Calculated properties

TiV₅Pt₂ (P-4m2, no. 115) was studied in MACE-MPA-0 (machine-learned potential), where its ΔH_f equals -0.5 eV/atom.
Within HSE06+D3(BJ), a freestanding sheet of Ge₃As₂P (C2/m, no. 12) (1 ML) (remark: doubtful: it includes the strain energy of another functional's geometry) is found to have a ΔH_f of 0.1 eV/atom.
Within HSE06, Mg₃IrCu (Cmcm, no. 63) (remark: doubtful: it includes the strain energy of another functional's geometry) is found to have a ΔH_f of -0.2 eV/atom.
Ru₂RhPt (P4mm, no. 99) was studied in BEEF-vdW, where its ΔH_f equals 0.0 eV/atom.
Mg6SSe5 (C2/m) was studied in HSE06, where its ΔH_f equals -1.4 eV/atom.
Measurements on Mg3Bi2 (P-3m1) find a formation enthalpy of -36.5 kcal/mol. Within PET-MAD-S 1.6 (machine-learned potential), Mg3Bi2 (R-3c) is found to have a ΔH_f of -0.3 eV/atom.
Experimentally, In2O3 (R-3c) has a formation enthalpy of -925.92 kJ/mol (α, 298 K). Within r2SCAN, corundum-type In2O3 (R-3c) is found to have a ΔH_f of -1.9 eV/atom.
MgCd₂ZnTe₄ (P-42m, no. 111) was studied in PET-OMAD-S (machine-learned potential), where its ΔH_f equals -0.5 eV/atom.
Within HSE06, CaPt₃P (I4mm, no. 107) (remark: doubtful: it includes the strain energy of another functional's geometry) is found to have a ΔH_f of -1.0 eV/atom.
Within HSE06, YAgSi (Pnma, no. 62) (remark: doubtful: it includes the strain energy of another functional's geometry) is found to have a ΔH_f of -0.7 eV/atom.
LaRh₂P₂ (I4/mmm, no. 139) was studied in r2SCAN, where its ΔH_f equals -1.2 eV/atom.
Within TPSS, MgMoSe₄ (P2/c, no. 13) (remark: doubtful: it includes the strain energy of another functional's geometry) is found to have a ΔH_f of -0.5 eV/atom.